r²SCAN and r²SCAN+rVV10 run on Rb₂Pd₃Se₄ (space group Fddd) finished: electronic dielectric constant = 7.19, lattice contribution to the permittivity ε_latt = 2.74, RI = 2.68, linear birefringence = 0.378, electronic zero-frequency reflectivity R(0) = 0.209, electronic dipole polarizability = 38.0 Å³ per formula unit
r²SCAN run on KB3SeO7 (space group P21/c) finished: electronic dielectric constant = 2.32, lattice contribution to the permittivity ε_latt = 1.94, RI = 1.52, linear birefringence = 0.047, electronic zero-frequency reflectivity R(0) = 0.043, electronic dipole polarizability = 12.9 Å³ per formula unit